Computed values

| formula | symmetry | theory | r2SCAN-calculated ε_inf |
|---|---|---|---|
| Cs6Pb6Ti4Si2O21 | P-31m, No. 162 | DFT (r2SCAN) | 3.55 |